At the r²SCAN level, NiHfGe in Pnma, no. 62 shows a modulus of elasticity in shear of 95 GPa and a Young's modulus of elasticity of 240 GPa.

At the r²SCAN level, Al2Pd2Si in P-3m1, no. 164 shows a modulus of elasticity in shear of 64 GPa and a Young's modulus of elasticity of 167 GPa.

At the r²SCAN level, EuFe2As2 in I4/mmm shows a modulus of elasticity in shear of 34 GPa and a Young's modulus of elasticity of 86 GPa.

At the r²SCAN level, In4Rb2O7 in P-31m, no. 162 shows a modulus of elasticity in shear of 42 GPa and a Young's modulus of elasticity of 111 GPa.

At the r2SCAN+rVV10 level, RbLuO2 in R-3m shows a modulus of elasticity in shear of 60 GPa and a Young's modulus of elasticity of 150 GPa.

According to r²SCAN, SnScLi in P6_3/mmc, no. 194 has a modulus of elasticity in shear of 43 GPa and a Young's modulus of elasticity of 104 GPa.

At the r²SCAN level, LaBiCu2Se4 in P3m1 shows a modulus of elasticity in shear of 24 GPa and a Young's modulus of elasticity of 63 GPa.

According to r²SCAN, Nb2Mg2C in P-3m1, no. 164 has a modulus of elasticity in shear of 63 GPa and a Young's modulus of elasticity of 156 GPa.